Computed values

Q: What does PBEsol ΔSCF on r2SCAN+rVV10 geometries give for a surface Zn atom (bonded to 4 O; 1.3 Å below the adsorbate-free surface's top heavy atom; one of 2 alike) beside intact adsorbed H2O2 on hydroxylated wurtzite ZnO(0001) (5.6 bridging OH/nm²) (adsorbed at a surface density of 0.92 × 10¹⁴ per cm²) (remark: the slab has an unscreened polarization field; the slab's own field lowers the top's lines by roughly 0.2 eV against the substrate's; at best metastable, as a reacted form is lower; a bond of the surface opens)?
A: The Zn 2p3/2 BE shift from the substrate signal is 0.54 eV.

Q: What does r2SCAN ΔSCF on r2SCAN+rVV10 geometries give for a surface Zn atom (bonded to 3 S, and to O of the adsorbate; 0.3 Å below the adsorbate-free surface's top heavy atom) beside intact adsorbed MeOH on bare zinc-blende ZnS(110) (coverage 0.82 per nm²) (remark: its lab check passed, but had no case like this)?
A: The Zn 2p3/2 BE shift from the substrate signal is -0.18 eV, the Zn 2p3/2 CLS in the initial-state approximation, relative to the substrate peak is -0.56 eV and the Zn 2p3/2 final-state shift vs. the substrate line is 0.38 eV.

Task: estimate the r2SCAN ΔSCF on r2SCAN+rVV10 geometries result for a Zn atom (in C2H5Zn; bonded to C, and to As of the surface) of the adsorbed product of the step ZnEt2 → ZnEt* + Et* on bare InAs(110) (coverage 0.64 per nm²) (remark: not checked against measurements; the product may have lower forms).
Answer: chemical shift of the Zn 2p3/2 binding energy relative to Zn bonded to 2 C in gaseous ZnEt2 -1.14 eV, initial-state part of the Zn 2p3/2 shift (relative to Zn bonded to 2 C in gaseous ZnEt2) 1.01 eV and final-state (screening) part of the Zn 2p3/2 shift (relative to Zn bonded to 2 C in gaseous ZnEt2) -2.15 eV

Q: What does PBEsol ΔSCF on r2SCAN+rVV10 geometries give for a Zn atom (bonded to 2 C, and to 2 Ni and Si of the surface) of intact adsorbed ZnEt2 on pristine NiSi(010) in the Pnma setting with b as the smallest lattice parameter (adsorbed at a surface density of 0.44 × 10¹⁴ per cm²) (remark: not checked against measurements; the thin slab distorts; the surface is metastable, as it has a lower form; at best metastable, as a reacted form is lower)?
A: The work-function-corrected Zn 2p3/2 core-level shift relative to Zn bonded to 2 C in gaseous ZnEt2 (adsorbate-free surface Φ added) is -2.23 eV.